First-principles data

## rock-salt ScS (Fm-3m)
LDA results
DOS within ~0.2 eV of EF: 0.492 states/eV per atom
average electron speed at the Fermi level: 7.644 10⁵ m/s
VRH shear modulus G: 62.69 GPa
Young's modulus (Voigt–Reuss–Hill average): 160.0 GPa
c11: 293.8 GPa
c12: 31.67 GPa

## MoAs (I41md), on the lattice of NbAs
PBEsol results
DOS within ~0.2 eV of EF: 0.774 states/eV per atom
average electron speed at the Fermi level: 3.246 10⁵ m/s
VRH shear modulus G: 75.36 GPa
Young's modulus (Voigt–Reuss–Hill average): 192.0 GPa
c11: 232.7 GPa
c12: 111.5 GPa

## MoP2Re (P-3m1), in the MoHfP2 lattice
LDA results
DOS within ~0.2 eV of EF: 0.657 states/eV per atom

## Ag3In2Sn2 (C2/m), +1.5% [100]/[010] shear strain
r2SCAN results
DOS within ~0.2 eV of EF: 0.315 states/eV per atom

## NRe3 (P-6m2), +1% isotropic strain within the (11-20) plane
PBEsol results
remark: doubtful: the k-mesh, or the interpolation on it, may be too coarse
DOS within ~0.2 eV of EF: 0.450 states/eV per atom
average electron speed at the Fermi level: 5.928 10⁵ m/s

## CuO4PbTi (I4mm)
PBE+U results
DOS within ~0.2 eV of EF: 0.140 states/eV per atom

## Ge3MnSe3Te (P4/mmm)
PBEsol results
remark: not the ground state; doubtful
DOS within ~0.2 eV of EF: 0.086 states/eV per atom
spin polarization near EF: 3.84 %

## γ-H2V (Fm-3m)
r2SCAN results
remark: doubtful: the average over energy may be far from the value at the Fermi level itself, and can even change the other way
DOS within ~0.2 eV of EF: 0.453 states/eV per atom

## HfN4Ti3 (Cmmm)
PBE results
DOS within ~0.2 eV of EF: 0.423 states/eV per atom

## CTa (P6_3/mmc)
PBEsol results
DOS within ~0.2 eV of EF: 0.413 states/eV per atom
average electron speed at the Fermi level: 6.403 10⁵ m/s

## GeSSe (P3m1)
r2SCAN results
DOS within ~0.2 eV of EF: 0.157 states/eV per atom

## AgCoCuSn (Pmm2), +4.5% [010]/[100] shear strain
PBE results
DOS within ~0.2 eV of EF: 0.476 states/eV per atom